At the r2SCAN on HSE06 geometries level, antisite Zn on the In sublattice in monoclinic IGZO (InGaZnO₄) (P2/m) (Ga and Zn ordered in rows, charge 0, spin 1/2, on the In site with 6 O at a mean 2.19 Å, about C2h symmetry, nucleus: O with 2 Ga at 1.90 Å and 1 Zn at 2.00 Å, 3.01 Å from the atom with the most spin, mean of 4 alike) shows a ¹⁷O quadrupole coupling constant of 4.99 MHz and a N↑ − N↓ in the atom's Voronoi cell of 0.021 electrons.